[r²SCAN+rVV10] 5-layer stack of WSe2 in AbA BaB CbC BaB AbA stacking, sites lettered from the bottom, anions in capitals (remark: not checked against measurements): mean electrostatic potential at layer 5's atoms minus layer 4's (from the bottom) = -7.9 mV, electron transfer upward from layer 4 to layer 5 = 0.08 ×10¹² cm⁻²
[r²SCAN+rVV10] 5-layer stack of MoS2 in AbA BcB AbA BcB CbC stacking, sites lettered from the bottom, anions in capitals (remark: not checked against measurements): mean electrostatic potential at layer 5's atoms minus layer 4's (from the bottom) = -8.6 mV, electron transfer upward from layer 4 to layer 5 = 0.05 ×10¹² cm⁻²
[r²SCAN+rVV10] multilayer WS2 with 5 layers in AbA-BaB-AbA-BaB-AbA registry, sites lettered from the bottom, anions in capitals (remark: not checked against measurements): mean electrostatic potential at layer 5's atoms minus layer 4's (from the bottom) = -6.9 mV, electron transfer upward from layer 4 to layer 5 = 0.07 ×10¹² cm⁻²
[r²SCAN+rVV10] 5-layer stack of BN in Ab Bc Ab Ba Ab stacking, sites lettered from the bottom, anions in capitals (remark: not checked against measurements): mean electrostatic potential at layer 5's atoms minus layer 4's (from the bottom) = -26.3 mV, electron transfer upward from layer 4 to layer 5 = 0.18 ×10¹² cm⁻²